amorphous InGaZnO₄ with a low mass density of 4.75 g cm⁻³, O atom (bonded to 1 In, 1 Ga and 1 Zn; 3.69 Å from the defect) at an O vacancy (charge +2; the missing O was bonded to 3 In; nearest metals In at 2.4 Å, In at 2.6 Å, In at 2.9 Å, Zn at 3.1 Å and In at 4.0 Å) by DFT (r2SCAN) (remark: not checked against measurements; a learned potential made the glass; without the cell's charged background, about 0.2 eV higher per unit of positive charge; with the core hole its sign may differ) -> initial-state O 1s binding-energy shift (relative to its element's mean in the defect-free film) 0.41 eV, initial-state O 1s binding-energy shift (relative to the same atom without the defect) 0.07 eV